DFT results

Li1 N1 Sr1 [P42/mmc, No. 131] by DFT-r2SCAN -> mean on site force constant (Li) 74 N/m, mean on site force constant (Sr) 109 N/m, mean on site force constant (N) 104 N/m
Cr1 O6 Ta1 Zr1 [P42nm, No. 102] by r²SCAN+U -> mean on site force constant (Cr) 320 N/m, mean on site force constant (Zr) 322 N/m, mean on site force constant (Ta) 451 N/m, mean on site force constant (O) 223 N/m
rutile-type PdF2 by DFT-r2SCAN -> mean on site force constant (Pd) 224 N/m, mean on site force constant (F) 98 N/m
Ba2CuGaS4 [P21/m] by DFT-r2SCAN -> mean on site force constant (Ba) 69 N/m, mean on site force constant (Cu) 47 N/m, mean on site force constant (Ga) 168 N/m, mean on site force constant (S) 102 N/m
Rh5 Ti3 [Pbam, No. 55] by DFT-r2SCAN -> mean on site force constant (Ti) 142 N/m, mean on site force constant (Rh) 151 N/m
zinc blende BeO by DFT-r2SCAN -> mean on site force constant (Be) 278 N/m, mean on site force constant (O) 339 N/m
Mg6 Mn1 Ni1 O8 [P4/mmm, No. 123] by r²SCAN+U -> mean on site force constant (Mg) 178 N/m, mean on site force constant (Ni) 187 N/m, mean on site force constant (Mn) 194 N/m, mean on site force constant (O) 184 N/m
N3 Sc1 W1 [P21/m, No. 11] by DFT-r2SCAN -> mean on site force constant (Sc) 190 N/m, mean on site force constant (W) 694 N/m, mean on site force constant (N) 291 N/m
AgBi5Te8 [F-43m] by r²SCAN+rVV10 -> mean on site force constant (Ag) 37 N/m, mean on site force constant (Bi) 75 N/m, mean on site force constant (Te) 67 N/m
ordered Ga0.5Al0.5P [I-42d, No. 122] by DFT-r2SCAN -> mean on site force constant (Ga) 168 N/m, mean on site force constant (Al) 184 N/m, mean on site force constant (P) 202 N/m
Au1 I4 O12 Rb1 [C2, No. 5] by DFT-r2SCAN -> mean on site force constant (Rb) 36 N/m, mean on site force constant (Au) 484 N/m, mean on site force constant (I) 575 N/m, mean on site force constant (O) 219 N/m
S4 Se1 Te2 Y4 [C2/m, No. 12] by r²SCAN+rVV10 -> mean on site force constant (Y) 127 N/m, mean on site force constant (Te) 89 N/m, mean on site force constant (Se) 70 N/m, mean on site force constant (S) 122 N/m